When a single He atom inserted into amorphous W₂N (in one cell, at the highest saddle of the easiest endless path, with nearby atoms W 1.85, W 2.04, N 2.27 Å away) is calculated with DFT-r2SCAN (remark: a learned potential made the glass), the Bader charge of He is -0.14 e, the rough partial volume of He is 6.1 Å³ and the largest displacement of a host atom (one of W) is 0.34 Å.
When one He atom in Hf₂Si₂O₅N₂ glass (static, min.-energy site, 1 cell, d(center–nearest atom) = 2.75 Å in pristine glass, min. contact d(He···O) = 2.76 Å) is calculated with r2SCAN+rVV10 (remark: a learned potential made the glass), the Bader charge of He is -0.01 e, the largest displacement of an atom of the glass is 0.01 Å and the strain energy of the glass is 0.00 eV.
We ran r2SCAN+rVV10 on one He atom in Y₂Si₂O₇ glass (static, min.-energy site, 1 cell, d(center–nearest atom) = 2.57 Å in pristine glass, min. contact d(He···O) = 2.60 Å) (remark: a learned potential made the glass) and found that its Bader charge of He is -0.02 e, its largest displacement of an atom of the glass is 0.04 Å and its strain energy of the glass is 0.00 eV.